Calculated properties

Crystal; Case; Theory; Remark; Stable charge with the Fermi level at the VBM of monoclinic ZrO2 [e]; Stable charge with the Fermi level at the CBM of monoclinic ZrO2 [e]
interstitial-type H defect near the interface of a monoclinic ZrO2(001) layer on non-crystalline SiO2; within monoclinic ZrO2 at a distance of 4.7 Å from interface 1, attached to 1 O and 3 Zr in charge states +1 and -1, respectively; HSE06; "one site in one model; shallow levels aren't counted"; 1; -1